pristine CoSi2(111) slab with Si-Co-Si trilayer termination after O adsorption at 12.8 per nm², removal of one surface atom as CoO(g), lateral cell area of 1.10 nm² by RPBE//r²SCAN+rVV10 (remark: not checked against measurements; a rebuilt layer, which a real surface needn't reach; an upper bound) => minimum removal energy over the sites sampled, any ligands coming from the surface 8.18 eV
diamond(100)-(2×1), with one H on each dimer atom, after replacing 7.9 H per nm² by Br, removal of one surface atom as CBr(g), lateral cell area of 1.01 nm² by RPBE//r²SCAN+rVV10 (remark: not checked against measurements; an upper bound) => minimum removal energy over the sites sampled, any ligands coming from the surface 7.51 eV
initially bare W(110), after adsorbing 1.2 S per nm², removal of one surface atom as W(g), 0.85 nm² cell by rev-vdW-DF2//r²SCAN+rVV10 (remark: not checked against measurements; an upper bound) => minimum removal energy over the sites sampled, any ligands coming from the surface 10.15 eV
α-quartz SiO2(10-10) with 7.6 vicinal silanols per nm², after adsorbing 0.8 HF per nm², removal of one surface atom as H2O(g), 1.31 nm² cell by rev-vdW-DF2//r²SCAN+rVV10 (remark: not checked against measurements; an upper bound) => minimum removal energy over the sites sampled, any ligands coming from the surface 0.61 eV
HCl/Si(100) at a coverage of 5.1 HCl per nm², starting from the clean p(2×2) buckled-dimer surface, removal of one surface atom as SiCl3(g), lateral cell area of 1.18 nm² by r²SCAN+rVV10 (remark: not checked against measurements; a rebuilt layer, which a real surface needn't reach; an upper bound) => minimum removal energy over the sites sampled, any ligands coming from the surface 3.16 eV
Cl-substituted H/4H-SiC(0001) (one H atop each outermost Si, 1.0 H per nm² replaced), removal of one surface atom as SiCl(g), lateral cell area of 0.98 nm² by RPBE//r²SCAN+rVV10 (remark: not checked against measurements; an upper bound; on the hexagonally stacked one of this polytype's two terraces) => minimum removal energy over the sites sampled, any ligands coming from the surface 8.20 eV
H-terminated Ge(111) (one H per top Ge atom) with 3.2 HCl per nm² adsorbed, removal of one surface atom as GeCl2(g), lateral cell area of 1.25 nm² by rev-vdW-DF2//r²SCAN+rVV10 (remark: not checked against measurements; a rebuilt layer, which a real surface needn't reach; an upper bound) => minimum removal energy over the sites sampled, any ligands coming from the surface 2.54 eV
initially unpassivated ruthenium (10-10) surface with chlorine adsorbed to an areal density of 6.5 atoms/nm², removal of one surface atom as Ru(g), lateral cell area of 0.92 nm² by rev-vdW-DF2//r²SCAN+rVV10 (remark: not checked against measurements; an upper bound; its electronic state is in doubt; r2SCAN+rVV10's magnetism here may be an artefact) => minimum removal energy over the sites sampled, any ligands coming from the surface 8.03 eV